Within B3LYP-D4/C-PCM with 12 explicit outer waters, the [Ag(SO4)(OH)]²⁻ anion in water (linear, singlet, ligand bound by 1 sulfuryl O; ligand, in any protonation state: sulfate) is found to have an average Ag–O(sulphuryl) bond distance of 2.169 angstrom, a mean bond length ⟨Ag–OH⟩ of 2.118 angstrom, a H-bond count with outer waters (solute as donor) of 1 and a H-bond count with outer waters (solute as acceptor) of 10.